Calculated properties

- CH3CH(CH3)OH adsorbed on Ru(0001) precovered with 2.9 PF3 per nm², 1.02 nm² cell: optB88-vdW//rev-vdW-DF2 (remark: the same calculation in rev-vdW-DF2 missed its lab check on clean surfaces) binding energy to the surface (negative if bound) -1.22 eV, change in E$_{ads}$ with respect to the pristine surface (positive = less strongly bound) -0.26 eV